Crystal & Space group & Theory & C 2p electron count per atom (filled states) & Carbon 2p band centre (filled states only, valence band top at zero) [eV] & H 1s electron count per atom (filled states) & Hydrogen 1s band centre (filled states only, valence band top at zero) [eV] & O 2p electron count per atom (filled states) & Oxygen 2p band centre (filled states only, valence band top at zero) [eV] \\
\hline
C$_{12}$H$_{16}$ClN$_{3}$O$_{2}$S & P$\bar{1}$, #2 & r2SCAN+rVV10 & 2.7 & -5.10 & 0.6 & -5.71 & 4.9 & -3.75 \\